{"formula": "HfSSe", "sg": "C2/m", "case": "freestanding sheet, 3-layer", "xc": "SevenNet-l3i5+D3(BJ) (machine-learned potential)", "cleavage energy Ecl [J m⁻²]": 0.42}
{"formula": "2H-CdI2", "sg": "P-3m1", "case": "freestanding sheet, 2-layer", "xc": "PET-OMAD-S+D3(BJ) (machine-learned potential)", "cleavage energy Ecl [J m⁻²]": 0.37}
{"formula": "WNbTe4", "sg": "Cm", "case": "freestanding sheet, 2-layer", "xc": "rVV10", "cleavage energy Ecl [J m⁻²]": 0.49}
{"formula": "SbPO4", "sg": "P21/m", "case": "sheet, 2 layers", "xc": "PBE+D3(BJ)", "cleavage energy Ecl [J m⁻²]": 0.58}
{"formula": "ReMoS4", "sg": "Pm", "case": "freestanding sheet, 2-layer", "xc": "PBE+D3(BJ)", "cleavage energy Ecl [J m⁻²]": 0.60}
{"formula": "GaS", "sg": "R-3m", "case": "sheet, 3 layers", "xc": "r2SCAN+D3(BJ)", "cleavage energy Ecl [J m⁻²]": 0.28}
{"formula": "FeSe", "sg": "P4/nmm", "case": "freestanding sheet, 2-layer", "xc": "rev-vdW-DF2", "remark": "doubtful", "cleavage energy Ecl [J m⁻²]": 0.39}
{"formula": "BiSbTe3", "sg": "P21/m", "case": "sheet, 2 layers", "xc": "LDA", "cleavage energy Ecl [J m⁻²]": 0.29}
{"formula": "Bi4S3Te3", "sg": "Cm", "case": "sheet, 2 layers", "xc": "PET-MAD-S 1.6+D3(BJ) (machine-learned potential)", "cleavage energy Ecl [J m⁻²]": 0.38}
{"formula": "SnSSe", "sg": "Cm", "case": "freestanding sheet, 2-layer", "xc": "PBE+D3(BJ)", "cleavage energy Ecl [J m⁻²]": 0.34}
{"formula": "TiHfS4", "sg": "P2/m", "case": "freestanding sheet, 2-layer", "xc": "r2SCAN+D3(BJ)", "cleavage energy Ecl [J m⁻²]": 0.39}
{"formula": "Bi2S3", "sg": "R-3m", "case": "freestanding sheet, layer count 1", "xc": "PET-OMat-S+D3(BJ) (machine-learned potential)", "cleavage energy Ecl [J m⁻²]": 0.32}
{"formula": "MoWTe4", "sg": "Cm", "case": "freestanding sheet, 3-layer", "xc": "PBE+D3(BJ)", "cleavage energy Ecl [J m⁻²]": 0.60}
{"formula": "Zn2NCl", "sg": "R3m", "case": "freestanding sheet, 2-layer", "xc": "PBE+D3(BJ)", "cleavage energy Ecl [J m⁻²]": 0.37}
{"formula": "NbLuS6", "sg": "Pm", "case": "freestanding sheet, layer count 1", "xc": "SevenNet-l3i5+D3(BJ) (machine-learned potential)", "cleavage energy Ecl [J m⁻²]": 0.42}
{"formula": "SnSb2Te4", "sg": "R-3m", "case": "freestanding sheet, layer count 1", "xc": "LDA", "cleavage energy Ecl [J m⁻²]": 0.29}
{"formula": "Ga2TeSe", "sg": "P3m1", "case": "sheet, 3 layers", "xc": "PBE+D3(BJ)", "cleavage energy Ecl [J m⁻²]": 0.33}
{"formula": "AsGaSe2Te", "sg": "Cm", "case": "freestanding sheet, 2-layer", "xc": "PET-OMat-S+D3(BJ) (machine-learned potential)", "cleavage energy Ecl [J m⁻²]": 0.42}
{"formula": "Mo3WS8", "sg": "Cm", "case": "freestanding sheet, layer count 1", "xc": "PBE+D3(BJ)", "cleavage energy Ecl [J m⁻²]": 0.53}
{"formula": "CuI", "sg": "P3m1", "case": "freestanding sheet, 2-layer", "xc": "PBE+D3(BJ)", "cleavage energy Ecl [J m⁻²]": 0.34}
{"formula": "brucite H2MgO2", "sg": "P-3m1", "case": "freestanding sheet, layer count 1", "xc": "r2SCAN+rVV10", "cleavage energy Ecl [J m⁻²]": 0.57}
{"formula": "Sn3GeSe8", "sg": "P2/m", "case": "sheet, 1 layer", "xc": "r2SCAN+D3(BJ)", "cleavage energy Ecl [J m⁻²]": 0.30}
{"formula": "Bi3SbTe6", "sg": "Pm", "case": "freestanding sheet, 2-layer", "xc": "PBE+D3(BJ)", "cleavage energy Ecl [J m⁻²]": 0.45}
{"formula": "ReMoSe4", "sg": "Cm", "case": "freestanding sheet, layer count 1", "xc": "PBE+D3(BJ)", "cleavage energy Ecl [J m⁻²]": 0.59}
{"formula": "NbSeTe", "sg": "P6_3mc", "case": "freestanding sheet, 5-layer", "xc": "PBE+D3(BJ)", "cleavage energy Ecl [J m⁻²]": 0.64}
{"formula": "portlandite CaH2O2", "case": "freestanding sheet, layer count 1", "xc": "SevenNet-0+D3(BJ) (machine-learned potential)", "cleavage energy Ecl [J m⁻²]": 0.48}
{"formula": "P2Se3", "sg": "P2_1/c", "case": "freestanding sheet, 3-layer", "xc": "PET-OMAD-S+D3(BJ) (machine-learned potential)", "cleavage energy Ecl [J m⁻²]": 0.63}
{"formula": "HfO2", "sg": "P-3m1", "case": "freestanding sheet, layer count 1", "xc": "SevenNet-l3i5+D3(BJ) (machine-learned potential)", "cleavage energy Ecl [J m⁻²]": 0.39}
{"formula": "2H-TaS2", "sg": "P6_3/mmc", "case": "freestanding sheet, 2-layer", "xc": "rev-vdW-DF2", "cleavage energy Ecl [J m⁻²]": 0.44}
{"formula": "TaWMoS6", "sg": "Cm", "case": "sheet, 1 layer", "xc": "r2SCAN+D3(BJ)", "cleavage energy Ecl [J m⁻²]": 0.48}
{"formula": "2H-WTe2", "case": "freestanding sheet, 2-layer", "xc": "LDA", "cleavage energy Ecl [J m⁻²]": 0.36}
{"formula": "PtHfSSe3", "sg": "Pm", "case": "freestanding sheet, 2-layer", "xc": "LDA", "cleavage energy Ecl [J m⁻²]": 0.35}